| Crystal | Symmetry | System | Functional | Magnetization M [μB per atom] |
|---|---|---|---|---|
| FeCo2NiB2 | Fmm2 | (1 1 0) face, film 7.2 angstroms in thickness | PBEsol | 0.79 |